[PBE] KLuAlTaO6 (#99) (remark: doubtful): hole mass (harmonic mean over directions) = 1.832 m_e